Formula & System & Method & Remark & Result \\
\hline
ligand-exchange equilibrium [Cu(H$_2$O)$_6$]²⁺ + C$_6$H$_{15}$NO$_3$ ⇌ [Cu(C$_6$H$_{15}$NO$_3$)(H$_2$O)]²⁺ + 5 H$_2$O in water & ligand, in any protonation state: triethanolamine & ωB97M-V/SMD//B3LYP-D4 with no outer waters & this method missed its lab check; the method's mean absolute error on like measurements is 9.3 log units; a structure keeps a stray imaginary mode & log10 of the stability constant at 25 °C 14.2; standard reaction Gibbs energy at 25 °C -81.1 kJ mol⁻¹ \\
conversion of [Zn(NO$_3$)$_2$(H$_2$O)$_4$] to [Zn(NO$_3$)$_3$(H$_2$O)$_3$]⁻ in water by uptake of one NO$_3$⁻ anion and loss of H$_2$O & ligand, in any protonation state: nitrate & r²SCAN-D4/SMD//B3LYP-D4 with no outer waters & the same calculation in ωB97M-V/SMD missed its lab check; the method's mean absolute error on like measurements is 10.1 log units & log10 of the stability constant at 25 °C 0.2 \\
[Ga(H$_2$O)$_6$]3+ + C$_4$H$_{13}$N$_3$ = [Ga(C$_4$H$_{13}$N$_3$)(H$_2$O)$_3$]3+ + 3 H$_2$O (aqueous) & ligand, in any protonation state: diethylenetriamine & ωB97M-V/C-PCM//B3LYP-D4 with no outer waters & the same calculation in ωB97M-V/SMD missed its lab check & log10 of the stability constant at 25 °C 33.7 \\
formation of the neutral complex [Zn(C$_2$H$_6$O$_7$P$_2$)(H$_2$O)$_4$] from [Zn(H$_2$O)$_6$]²⁺ and C$_2$H$_6$O$_7$P$_2$²⁻ with release of 2 H$_2$O in aqueous solution & ligand, in any protonation state: 1-hydroxyethane-1,1-diphosphonate & r²SCAN-D4/SMD//B3LYP-D4 with 12 explicit outer waters & the same calculation in ωB97M-V/SMD missed its lab check; the method's mean absolute error on like measurements is 2.9 log units & log10 of the stability constant at 25 °C 6.2 \\
reaction [Ti(H$_2$O)$_6$]³⁺ + HPO$_4$²⁻ ⇌ [Ti(H$_2$PO$_4$)(OH)(H$_2$O)$_4$]⁺ + H$_2$O in aqueous solution & ligand, in any protonation state: phosphate & ωB97M-V/C-PCM//B3LYP-D4 with no outer waters & the same calculation in ωB97M-V/SMD missed its lab check & log10 of the stability constant at 25 °C 43.5 \\
aqueous-phase ligand substitution step [Co(C$_3$H$_4$N$_2$)$_2$(H$_2$O)$_4$]²⁺ + C$_3$H$_4$N$_2$ ⇄ [Co(C$_3$H$_4$N$_2$)$_3$(H$_2$O)$_3$]²⁺ + H$_2$O & ligand, in any protonation state: imidazole & LC-ωPBE-D3(BJ)/SMD//B3LYP-D4 with no outer waters & the same calculation in ωB97M-V/SMD missed its lab check; the method's mean absolute error on like measurements is 10.4 log units & log10 of the stability constant at 25 °C 2.6 \\
aqueous equilibrium [Zn(C2H4NO2)2(H2O)2] + C2H4NO2⁻ ⇌ [Zn(C2H4NO2)3]⁻ + 2 H2O & ligand, in any protonation state: glycinate & PBE0-D3(BJ)/SMD//B3LYP-D4 with no outer waters & the same calculation in ωB97M-V/SMD missed its lab check; the method's mean absolute error on like measurements is 10.0 log units & log10 of the stability constant at 25 °C 8.8 \\
the aqueous equilibrium [Ga(C3H2O4)2(H2O)2]⁻ + C3H2O4²⁻ ⇌ [Ga(C3H2O4)3]³⁻ + 2 H2O & ligand, in any protonation state: malonate & r²SCAN-D4/SMD//B3LYP-D4 with no outer waters & the same calculation in ωB97M-V/SMD missed its lab check; the method's mean absolute error on like measurements is 10.1 log units & log10 of the stability constant at 25 °C 12.4 \\
aqueous equilibrium [Ce(H2O)9]⁴⁺ + C2H4O7P2⁴⁻ ⇌ [Ce(C2H5O7P2)(OH)(H2O)4] + 4 H2O & ligand, in any protonation state: 1-hydroxyethane-1,1-diphosphonate & ωB97M-V/C-PCM//B3LYP-D4 with no outer waters & the same calculation in ωB97M-V/SMD missed its lab check & log10 of the stability constant at 25 °C 98.5 \\
the aqueous equilibrium [Cu(H2O)4]⁺ + C7H3NO4²⁻ ⇌ [Cu(C7H3NO4)(H2O)2]⁻ + 2 H2O & ligand, in any protonation state: dipicolinate & PBE0-D3(BJ)/SMD//B3LYP-D4 with 12 explicit outer waters & the same calculation in ωB97M-V/SMD missed its lab check; the method's mean absolute error on like measurements is 3.3 log units; a structure keeps a stray imaginary mode & log10 of the stability constant at 25 °C 9.9 \\
the aqueous equilibrium [Ce(H2O)9]⁴⁺ + C10H12N2O8⁴⁻ ⇌ [Ce(C10H12N2O8)(H2O)2] + 7 H2O & ligand, in any protonation state: ethylenediaminetetraacetate & PBE0-D3(BJ)/SMD//B3LYP-D4 with 12 explicit outer waters & the same calculation in ωB97M-V/SMD missed its lab check; the method's mean absolute error on like measurements is 3.3 log units & log10 of the stability constant at 25 °C 54.0 \\
the aqueous equilibrium [Cu(H2O)6]²⁺ + C8H4O4²⁻ ⇌ [Cu(C8H4O4)(H2O)4] + 2 H2O & ligand, in any protonation state: phthalate & r²SCAN-D4/SMD//B3LYP-D4 with 12 explicit outer waters & the same calculation in ωB97M-V/SMD missed its lab check; the method's mean absolute error on like measurements is 2.9 log units & log10 of the stability constant at 25 °C 7.6 \\
aqueous equilibrium [Sc(H2O)7]³⁺ + Br⁻ ⇌ [ScBr(H2O)5]²⁺ + 2 H2O & - & ωB97M-V/C-PCM//B3LYP-D4 with no outer waters & the same calculation in ωB97M-V/SMD missed its lab check & log10 of the stability constant at 25 °C 6.8 \\
aqueous complexation reaction Hg(NO$_3$)(H$_2$O)$_5$⁺ + NO$_3$⁻ = Hg(NO$_3$)$_2$(H$_2$O)$_4$⁰ + H$_2$O & ligand, in any protonation state: nitrate & PBE0-D3(BJ)/SMD//B3LYP-D4 with 12 explicit outer waters & the same calculation in ωB97M-V/SMD missed its lab check; the method's mean absolute error on like measurements is 3.3 log units & log10 of the stability constant at 25 °C -0.1 \\
I⁻ coordination to aqueous [Ru(H$_2$O)$_6$]²⁺ forming [RuI(H$_2$O)$_5$]⁺ and releasing H$_2$O & - & ωB97M-V/SMD//B3LYP-D4 with 12 explicit outer waters & this method missed its lab check; the method's mean absolute error on like measurements is 2.5 log units; a structure keeps a stray imaginary mode & log10 of the stability constant at 25 °C 0.9; standard reaction Gibbs energy at 25 °C -5.3 kJ mol⁻¹ \\
[Zn(C$_5$H$_7$O$_2$)(H$_2$O)$_4$]⁺(aq) + C$_5$H$_7$O$_2$⁻(aq) ⇌ [Zn(C$_5$H$_7$O$_2$)$_2$(H$_2$O)$_2$](aq) + 2 H$_2$O & ligand, in any protonation state: acetylacetonate & ωB97M-V/SMD//B3LYP-D4 with no outer waters & this method missed its lab check; the method's mean absolute error on like measurements is 9.3 log units & log10 of the stability constant at 25 °C 11.5; standard reaction Gibbs energy at 25 °C -65.4 kJ mol⁻¹ \\
reaction [La(H$_2$O)$_9$]³⁺ + SO$_4$²⁻ ⇌ [La(SO$_4$)(H$_2$O)$_8$]⁺ + H$_2$O in aqueous solution & ligand, in any protonation state: sulfate & ωB97M-V/SMD//B3LYP-D4 with no outer waters & this method missed its lab check; the method's mean absolute error on like measurements is 9.3 log units & log10 of the stability constant at 25 °C 7.6; standard reaction Gibbs energy at 25 °C -43.6 kJ mol⁻¹ \\
the aqueous equilibrium [CeF(H2O)7]³⁺ + F⁻ ⇌ [CeF2(H2O)6]²⁺ + H2O & - & ωB97M-V/SMD//B3LYP-D4 with 12 explicit outer waters & this method missed its lab check; the method's mean absolute error on like measurements is 2.5 log units & log10 of the stability constant at 25 °C 8.5; standard reaction Gibbs energy at 25 °C -48.8 kJ mol⁻¹ \\
the aqueous equilibrium [Fe(H2O)6]³⁺ + C4H5NO4²⁻ ⇌ [Fe(C4H5NO4)(H2O)3]⁺ + 3 H2O & ligand, in any protonation state: iminodiacetate & PBE0-D3(BJ)/SMD//B3LYP-D4 with 12 explicit outer waters & the same calculation in ωB97M-V/SMD missed its lab check; the method's mean absolute error on like measurements is 3.3 log units; a structure keeps a stray imaginary mode & log10 of the stability constant at 25 °C 20.7 \\
reaction [Au(C$_2$O$_4$)(H$_2$O)$_2$]⁺ + C$_2$O$_4$²⁻ ⇌ [Au(C$_2$O$_4$)$_2$]⁻ + 2 H$_2$O in aqueous solution & ligand, in any protonation state: oxalate & LC-ωPBE-D3(BJ)/SMD//B3LYP-D4 with no outer waters & the same calculation in ωB97M-V/SMD missed its lab check; the method's mean absolute error on like measurements is 10.4 log units & log10 of the stability constant at 25 °C 28.9 \\
aqueous complexation reaction Ru(NO$_3$)(H$_2$O)$_5$⁺ + NO$_3$⁻ = Ru(NO$_3$)$_2$(H$_2$O)$_4$⁰ + H$_2$O & ligand, in any protonation state: nitrate & PBE0-D3(BJ)/SMD//B3LYP-D4 with 12 explicit outer waters & the same calculation in ωB97M-V/SMD missed its lab check; the method's mean absolute error on like measurements is 3.3 log units & log10 of the stability constant at 25 °C 0.6 \\
[Cr(C$_2$H$_8$N$_2$)(H$_2$O)$_4$]3+ + C$_2$H$_8$N$_2$ = [Cr(C$_2$H$_8$N$_2$)$_2$(H$_2$O)$_2$]3+ + 2 H$_2$O (aqueous) & ligand, in any protonation state: ethylenediamine & r²SCAN-D4/SMD//B3LYP-D4 with 12 explicit outer waters & the same calculation in ωB97M-V/SMD missed its lab check; the method's mean absolute error on like measurements is 2.9 log units; a structure keeps a stray imaginary mode & log10 of the stability constant at 25 °C 9.3 \\
aqueous equilibrium [Co(C2H4NO2)2(H2O)2] + C2H4NO2⁻ ⇌ [Co(C2H4NO2)3]⁻ + 2 H2O & ligand, in any protonation state: glycinate & ωB97M-V/C-PCM//B3LYP-D4 with no outer waters & the same calculation in ωB97M-V/SMD missed its lab check & log10 of the stability constant at 25 °C 11.4 \\
ligand exchange reaction [Co(H$_2$O)$_6$]³⁺ + C$_3$H$_3$N$_2$⁻ → [Co(C$_3$H$_4$N$_2$)(OH)(H$_2$O)$_4$]²⁺ + H$_2$O in water & ligand, in any protonation state: imidazole & r²SCAN-D4/SMD//B3LYP-D4 with 12 explicit outer waters & the same calculation in ωB97M-V/SMD missed its lab check; the method's mean absolute error on like measurements is 2.9 log units & log10 of the stability constant at 25 °C 23.0 \\